First-principles data

According to DFT (r2SCAN), As<sub>Si</sub> in Au<sub>2</sub>Si (Fm-3m) (substitution level 1/16) has a lattice parameter along the a axis of 6.007 angstrom, an average nearest-neighbor distance at the 8-coordinate dopant site of 2.763 angstrom and a relative variation of the volume per atom of 0.945 %.
At the DFT (PBEsol) level, a (11-20) film of Sr2BiI (about 10 Å thick (on the ordered crystal's own axes)) shows a lattice parameter along the a axis of 8.219 angstrom, a b-axis length of 8.412 angstrom, an avg. NN distance r<sub>NN</sub> of 3.261 angstrom and a thickness t measured between outermost atomic centres of 7.793 angstrom.
At the DFT (r2SCAN) level, Rh6Zn5B (Immm) shows a lattice parameter along the a axis of 4.154 angstrom, a b-axis length of 5.969 angstrom, a length of lattice vector c of 12.31 angstrom, a ρ<sub>calc</sub> of 10.39 g/cm3, an avg. NN distance r<sub>NN</sub> of 2.450 angstrom and a minimum nearest-neighbour distance of 2.345 angstrom.
According to DFT (PBEsol), Ni<sub>Fe</sub> in Fe<sub>4</sub>HfMg (F-43m) (substitution level 1/16) has a lattice parameter along the a axis of 6.796 angstrom, an average nearest-neighbor distance at the 6-coordinate dopant site of 2.431 angstrom and a relative variation of the volume per atom of 0.407 %.
According to DFT (r2SCAN), As<sub>P</sub> (site 4 of 7) in Al<sub>6</sub>BP<sub>7</sub> (R3m) (substitution level 1/21) has a lattice parameter along the a axis of 3.796 angstrom, a length of lattice vector c of 65.50 angstrom, an average nearest-neighbor distance at the 4-coordinate dopant site of 2.409 angstrom and a relative variation of the volume per atom of 0.535 %.
According to DFT (PBEsol), a film with its surfaces parallel to the (110) planes of Cu<sub>2</sub>InZr (film thickness ~9 Å) has a lattice parameter along the a axis of 4.485 angstrom, a b-axis length of 6.343 angstrom, an avg. NN distance r<sub>NN</sub> of 2.704 angstrom and a thickness t measured between outermost atomic centres of 7.054 angstrom.
At the DFT (r2SCAN) level, N<sub>C</sub> (site 5 of 7) in C<sub>7</sub>Nb<sub>3</sub>TaTi<sub>3</sub> (R3m) (14.3% N-doped) shows a lattice parameter along the a axis of 3.116 angstrom, a length of lattice vector c of 53.45 angstrom, an average nearest-neighbor distance at the 6-coordinate dopant site of 2.220 angstrom and a relative variation of the volume per atom of -0.702 %.
At the DFT (PBEsol) level, Sn<sub>Sb</sub> in AuMgSb (I-4m2) (12.5% Sn doping, -2% biaxial strain in the (001) plane) shows a lattice parameter along the a axis of 4.470 angstrom, a length of lattice vector c of 6.584 angstrom, an average nearest-neighbor distance at the 4-coordinate dopant site of 2.749 angstrom and a relative variation of the volume per atom of -0.615 %.
At the r2SCAN+D3(BJ) level, Br<sub>S</sub> in 1T-titanium(IV) sulfide (12.5% Br-doped) shows a lattice parameter along the a axis of 3.419 angstrom, a length of lattice vector c of 5.847 angstrom, an average nearest-neighbor distance at the 3-coordinate dopant site of 2.641 angstrom and a relative variation of the volume per atom of 3.566 %.
According to r2SCAN+D3(BJ), Hf3ZrSe5Te3 (P1) has a lattice parameter along the a axis of 3.826 angstrom, a b-axis length of 6.650 angstrom and a length of lattice vector c of 13.58 angstrom.
At the r2SCAN+rVV10 level, Hf<sub>Ta</sub> (site 2 of 2) in 6R-tantalum diselenide (12.5% Hf-doped) shows a lattice parameter along the a axis of 3.496 angstrom, a length of lattice vector c of 38.09 angstrom, an average nearest-neighbor distance at the 6-coordinate dopant site of 2.651 angstrom and a relative variation of the volume per atom of 1.902 %.
According to DFT (r2SCAN), Zr substituting for V in VSi2 (P3212) (1 in 9) has a lattice parameter along the a axis of 4.591 angstrom, a length of lattice vector c of 6.390 angstrom, an average nearest-neighbor distance at the 10-coordinate dopant site of 2.673 angstrom and a relative variation of the volume per atom of 3.659 %.